First-principles data

LiNbO3-type MgTiO3 (R3c) was studied in DFT-r2SCAN, where its calculated density equals 3.92 g cm⁻³, its decomposition energy (negative if stable) equals 21 meV atom⁻¹ and its E_coh per atom equals 6.20 eV/atom. Measurements on MgTiO3 (hexagonal, R-3) find a density of 4 g/cm³ (approximate). Within DFT-r2SCAN, Ac2ZnO4 (Cmce, orthorhombic) is found to have a calculated density of 9.24 g cm⁻³ and an E_coh per atom of 5.86 eV/atom. LaIrSi3 (I4mm) was studied in DFT (LDA), where its calculated density equals 7.90 g cm⁻³ and its density of states at the Fermi level equals 0.32 per eV per atom. ordered HfSe0.5S1.5 (R-3m, rhombohedral) was studied in r2SCAN+rVV10, where its calculated density equals 6.22 g cm⁻³, its decomposition energy (negative if stable) equals 10 meV atom⁻¹ and its E_coh per atom equals 5.95 eV/atom.